Calculated properties

Q: What does r2SCAN give for CsCo2As2 in I4/mmm, #139?
A: The enthalpy of formation is -0.4 eV atom⁻¹.

Q: What does r²SCAN+U give for Rb3CdNp2O9 in P3m1, #156?
A: The enthalpy of formation is -2.4 eV atom⁻¹.

Task: estimate the r2SCAN result for Sr2Zn(OH)6 in P2_1/c, #14.
Answer: enthalpy of formation -1.8 eV atom⁻¹

Q: What does r2SCAN give for TaWO6 in Fm-3m, #225?
A: The enthalpy of formation is -2.4 eV atom⁻¹.

Task: estimate the r2SCAN result for RuIr2Cu in P4/mmm, #123.
Answer: enthalpy of formation 0.0 eV atom⁻¹

Q: What does r2SCAN give for Rh2NiSn in I4/mmm, #139?
A: The enthalpy of formation is -0.3 eV atom⁻¹.

Task: estimate the r2SCAN result for YAg6In6 in Immm.
Answer: enthalpy of formation -0.2 eV atom⁻¹

Task: estimate the r2SCAN result for YPt2Ga2 in I4/mmm, #139.
Answer: enthalpy of formation -1.0 eV atom⁻¹

Q: What does r2SCAN give for Tm3Pt4 in R-3, #148?
A: The enthalpy of formation is -1.4 eV atom⁻¹.

Q: What does r²SCAN+U give for RbYPuCl6 in P-31c, #163?
A: The enthalpy of formation is -2.4 eV atom⁻¹.

Task: estimate the r2SCAN result for Ca2Pt4InSn3 in P-4m2, #115.
Answer: enthalpy of formation -0.8 eV atom⁻¹

Task: estimate the r²SCAN+rVV10 result for Cs2Se3S2 in C2/m.
Answer: enthalpy of formation -0.7 eV atom⁻¹